Simulation summary

Q: What does PBEsol give for Zr<sub>3</sub>In<sub>2</sub>Si [P4/mmm]?
A: The elastic stiffness c33 is 170.3 GPa, the elastic stiffness c44 is 68.78 GPa, the direction-averaged Drude plasma frequency is 4.318 eV, the intraband plasma frequency ω<sub>p</sub> (E ∥ ab) is 5.069 eV, the unscreened plasma frequency along c is 2.129 eV and the ⟨ρλ⟩ (orientational average) is 14.95 10⁻¹⁶ Ω m².

Q: What does RS-DDH give for ordered BeBr<sub>1.5</sub>Cl<sub>0.5</sub> [P1]?
A: The theoretical electronic band gap is 8.4 eV.

Q: What does PET-OMAD-S (machine-learned potential) give for 2H delafossite AgAlO<sub>2</sub> (+1% uniaxial strain along [0001])?
A: The strain energy E<sub>s</sub> is 1.482 meV/atom and the σ (uniaxial, tension positive) is 4.336 GPa.

Q: What does HSE06+D3(BJ) give for ZrSe2I2 [C2/m]?
A: The volume is 30 Å³/atom.

Task: estimate the HSE06 result for Sc<sub>2</sub>InGaN<sub>4</sub> [P4mm].
Answer: volume 11 Å³/atom

Task: estimate the HSE06 result for CsSrP [R-3m].
Answer: theoretical electronic band gap 0.5 eV

Q: What does r²SCAN+rVV10 give for 1T-SnSe<sub>2</sub> (+4.5% uniaxial strain along [11-20], other dimensions held)?
A: The strain energy E<sub>s</sub> is 16.42 meV/atom and the σ (uniaxial, tension positive) is 4.174 GPa.

Q: What does PET-MAD-S 1.6 (machine-learned potential) give for Al<sub>3</sub>P<sub>2</sub>N [P-4m2] (remark: without LO-TO splitting)?
A: The ω<sub>max</sub>(Γ) is 602 cm⁻¹.